| Formula | Symmetry | System | Functional | net magnetic moment μ [μB per atom] |
|---|---|---|---|---|
| sodium lithium chromium fluoride (NaLiCr2F8) | Immm | ε_biax = +2.4% in the (100) plane | revPBE | 0.5 |